## Li2SnWO6 (P4/m, #83)
DFT (PBEsol) results
remark: doubtful
hole mass (harmonic mean over directions): 1.695 m_e

## KPbCl3 (Pm-3m)
LAK results
hole mass (harmonic mean over directions): 0.247 m_e
shear modulus (Hill average): 7.80 GPa
Young's modulus (Hill average): 21.11 GPa
elastic constant C11: 56.67 GPa
elastic constant C12: 7.66 GPa

## rutile SnO2, -0.8% (001) biaxial strain
r2SCAN meta-GGA results
hole mass (harmonic mean over directions): 1.406 m_e
energy relative to the unstrained cell: 1.590 meV/atom
mean in-plane stress, positive in tension: -2.659 GPa

## anti-Ruddlesden-Popper Ca4P2O, (110) in-plane biaxial strain of +2.25%, no out-of-plane cell relaxation
DFT (PBE) results
hole mass (harmonic mean over directions): 0.531 m_e

## GeSi3O8 (C2), -1% uniaxial strain along [010]
GLLB-SC results
hole mass (harmonic mean over directions): 3.080 m_e

## LiNbO3-type MgTiO3 (R3c)
mBJ results
hole mass (harmonic mean over directions): 2.696 m_e

## Zn4S2SeTe (Pmm2), -1% biaxial strain in the (010) plane
DFT (PBEsol) results
remark: doubtful
hole mass (harmonic mean over directions): 0.275 m_e

## PbSi2C3 (P63mc, #186), -3% (11-20) biaxial strain
mBJ results
hole mass (harmonic mean over directions): 0.558 m_e